DFT results

At the PBEsol level, Mg2PH in R-3m (remark: doubtful) shows a hole mass (harmonic mean over directions) of 0.463 m_e.
According to LDA, ordered RbMg0.5Cd0.5F3 in No. 225 (remark: doubtful) has a hole mass (harmonic mean over directions) of 5.109 m_e.
At the PBEsol level, Ge2Nb2O7 in No. 12 shows a hole mass (harmonic mean over directions) of 1.197 m_e.
According to LAK, K4CdAs2 in No. 166 (at p = 4 GPa) has a hole mass (harmonic mean over directions) of 2.193 m_e.
According to SCAN+rVV10, BeSiSb2 in No. 122 has a hole mass (harmonic mean over directions) of 0.170 m_e.
At the HSE06 level, Ca2SiF8 in No. 12 (remark: doubtful) shows a hole mass (harmonic mean over directions) of 3.293 m_e.
According to r²SCAN+D3(BJ), Cs3KH4 in Cmmm (remark: doubtful) has a hole mass (harmonic mean over directions) of 0.744 m_e.
According to BLYP+D3(BJ), CsNaZnS2 in No. 15 has a hole mass (harmonic mean over directions) of 0.856 m_e.
According to rVV10, ordered AlSeCl0.5Br0.5 in No. 8 has a hole mass (harmonic mean over directions) of 0.844 m_e, a shear modulus (Hill average) of 7.88 GPa, a Young's modulus (Hill average) of 20.33 GPa and a Poisson's ratio (Hill average) of 0.290.
At the mBEEF level, In4GeP2S in No. 121 shows a hole mass (harmonic mean over directions) of 0.161 m_e.
According to TASK, InGa4AlP6 in No. 156 has a hole mass (harmonic mean over directions) of 0.393 m_e.
At the r2SCAN level, ordered CsNa0.5Li0.5ZnO2 in No. 8 (remark: doubtful) shows a hole mass (harmonic mean over directions) of 1.543 m_e.